WTaCN in P-6, isolated Cu impurity by DFT (r2SCAN) -> heat of solution of Cu 1.68 eV, heat of solution of Cu at saturation 1.68 eV, change of volume by one atom of Cu -2.2 Å³, excess of the heat at saturation over that from the element 0.00 eV